Crystal	Case	Theory	Remark	Quadrupole coupling C_Q of ¹¹⁵In [MHz]
amorphous InGaZnO4 of low density (5.24 g/cm³)	In atom (bonded to 5 O at 1.99 to 2.35 Å), defect-free, quenched sample 4	LAK on r2SCAN geometries	such values missed their lab check, which had only other elements; a learned potential made the glass; the sign means little, as η is near 1	-219